antiparallel PtS2 homobilayer switching from AbC AcB to AbC BaC stacking by interlayer sliding, anion positions in capital letters, lowest atomic plane first by rev-vdW-DF2 (remark: not checked against measurements) -> a (constrained to the monolayer lattice constant aML) 3.547 angstrom, Δ(V_vac,top − V_vac,bottom) -210.6 mV, reversible 2D polarisation P⊥ (half the absolute change in perpendicular dipole moment per unit area) 0.933 pC/m, monolayer 2D elastic constant C11 86.3 N/m, monolayer 2D elastic constant C12 23.8 N/m
a shorted capacitor of polar (Pca21) Hf0.5Zr0.5O2 (001) between Mo(110) electrodes, 8 cation planes thick, ordered alloy, bcc Mo strained to fit the film, abrupt single-domain model, polarization counted from cubic fluorite, with 1/2 O added for each outermost cation at its top interface, polarized away from the top interface by LDA on r²SCAN+rVV10 geometries (remark: the same calculation in HSE06 missed its lab check) -> electron barrier height for polarization directed away from the interface 1.13 eV, EC − EF at the interface that the polarisation points towards 1.10 eV, hole injection barrier at the electrode from which the polarization points away 2.85 eV, hole injection barrier at the electrode to which the polarization points 2.88 eV
the gas-phase dissociation CuCl(OH)⁻ → Cu(OH) + Cl⁻ by ωB97M-V//ωB97X-D3(BJ) (remark: not checked against measurements; the double hybrid and the other functionals disagree) -> fragmentation energy at 0 K 2.85 eV
Al on Hf's site in a stack of amorphous HfO2 between Ti3AlC(001) electrodes, d = 2.9 Å from the electrode's outermost plane, interface 1, 1 Al + 5 O coordination, 7.2×10¹³ cm^-2 by r2SCAN meta-GGA (remark: one site in one model; includes a wider rearrangement of the stack; another form of the defect shifts it differently; the oxide holds a little charge at the Fermi level; only its sign was checked against measurements) -> electron injection barrier shift (positive = EWF increase) -0.20 eV
amorphous ternary oxide containing indium and zinc in a mole ratio of 1 to 5, O atom (bonded to 4 Zn; 2.38 Å from the defect) at interstitial H (charge +1; as a hydroxyl; nearest metals Zn at 2.3 Å, Zn at 2.4 Å, Zn at 2.4 Å, Zn at 2.5 Å and Zn at 2.9 Å) by LAK on r²SCAN geometries (remark: such values missed their lab check; a learned potential made the glass; includes a lasting rearrangement of the glass; the sign means little, as η is near 1) -> ¹⁷O quadrupole coupling constant (C_Q) -1.94 MHz
Ne–Al pair (neutral atoms, isolated), lowest-energy state found, classical scattering from the repulsive branch, as a function of c.m. collision energy by scalar-relativistic PBE0 (remark: not checked against measurements) -> momentum transfer cross-section σmt at a collision energy of 100 eV 2.22 Å², momentum transfer cross-section σmt at a collision energy of 300 eV 1.23 Å², momentum transfer cross-section σmt at a collision energy of 1000 eV 0.491 Å², momentum transfer cross-section σmt at a collision energy of 3000 eV 0.196 Å²
Ti2N (space group P42/mnm), vacancy-mediated migration of Si, Ti sublattice, paired with V_Ti, rich limits at the elemental references or the onset of spontaneous vacancy formation, other compounds not considered by RPBE on r²SCAN geometries (remark: the same calculation in r2SCAN missed its lab check; diffusion in real samples may be far faster) -> diffusion activation energy at the equilibrium vacancy concentration under Ti-rich conditions 5.08 eV, diffusion activation energy at the equilibrium vacancy concentration under N-rich conditions 3.31 eV
CH3CH(CH3)NCH2 adsorbed on the Al/Ni termination of NiAl(110) by r²SCAN+rVV10//rev-vdW-DF2 (remark: the same calculation in rev-vdW-DF2 missed its lab check on binding energies) -> harmonic Gibbs free energy of adsorption at 10 Pa and 200 °C 0.00 eV, harmonic Gibbs free energy of adsorption at 10 Pa and 300 °C 0.28 eV, harmonic Gibbs free energy of adsorption at 10 Pa and 400 °C 0.56 eV
W (space group Im-3m), free-standing 1.83 nm thick (111) film, 20 atomic layers thick, [1-21] transport direction, T = 300 K by PBEsol + non-self-consistent spin-orbit coupling on rescaled r²SCAN geometries (remark: not checked against measurements) -> ballistic conductance per unit width for a Fermi level shift of -0.2 eV 9.68 G₀/nm, ballistic conductance per unit width for a Fermi level shift of -0.1 eV 9.74 G₀/nm, ballistic conductance per unit width for a Fermi level shift of +0.1 eV 6.93 G₀/nm, ballistic conductance per unit width for a Fermi level shift of +0.2 eV 6.50 G₀/nm
displacement of H2O from [Ir(H2O)6]³⁺ by NH2OH to form [Ir(NH2OH)(H2O)5]³⁺ in aqueous solution, ligand, in any protonation state: hydroxylamine by PBE0-D3(BJ)/SMD//B3LYP-D4 with no outer waters (remark: the same calculation in ωB97M-V/SMD missed its lab check; the method's mean absolute error on like measurements is 8.8 log units) -> log10 of the complex formation constant at 25 °C 13.8
the reaction cyclo[C(CH2CH3)CH2CH2CH2CH2]* → cyclo[C(CH2CH3)CH2CH2CH2CH]* + H* on Ru(0001) by rev-vdW-DF2 (remark: this method missed its lab check; the saddle is mainly another motion than the bond's breaking) -> activation energy from the adsorbed reactant 0.21 eV
GaF3 bulk phase (space group R-3c), etch reaction GaF3(s) + 3 Hhfac(g) → Ga(hfac)3(g) + 3 HF(g) by ωB97M-V//r²SCAN+rVV10 (remark: only r2SCAN+rVV10 has a lab check's verdict) -> overall reaction energy per atom removed 1.15 eV
surface reaction SiF2N(CH3)2(ad) → N(CH3)2(ad) + SiF2(ad) on Si-terminated TiSi2(021) (C49 phase, axis order a < c < b) by rev-vdW-DF2 -> breaking N-Si bond distance at the TS 3.54 angstrom, imaginary frequency of the transition state (magnitude, rigid slab) 37 1/cm, net atomic Bader charges summed over the adsorbate in the transition state -0.89 e, ΔZPE‡ (forward) -0.07 eV
the reaction SiIN(C(CH3)(NCH(CH3)2))(CH(CH3)2)* → SiN(C(CH3)(NCH(CH3)2))(CH(CH3)2)* + I* on Ni-terminated δ-Ni2Si(100) (axes b < a < c) by harmonic transition-state theory on RPBE//rev-vdW-DF2 (remark: the barrier may be too low, as DFT didn't follow the whole path) -> log₁₀ of the forward rate constant kf (s⁻¹) at 200 °C 12.2, log₁₀ of the forward rate constant kf (s⁻¹) at 300 °C 12.2, log₁₀ of the forward rate constant kf (s⁻¹) at 400 °C 12.3
gas-phase reaction TiCp2Cl2 + H2 → TiCp2HCl + HCl by transition-state theory on r²SCAN-D4//PBE0-D3(BJ) (remark: not checked against measurements) -> log10 of the effective first-order rate constant in s⁻¹ for 100 Pa of coreactant at 200 °C -10.0, log10 of the effective first-order rate constant in s⁻¹ for 100 Pa of coreactant at 300 °C -7.6, log10 of the effective first-order rate constant in s⁻¹ for 100 Pa of coreactant at 400 °C -5.9
Ti_4 on single-layer WS2, no reaction with the surface by HSE06+D3(BJ)//r²SCAN+rVV10 (remark: the same calculation in r2SCAN+rVV10 missed its lab check) -> energy of the heaped or upright form less the flat-lying form 0.28 eV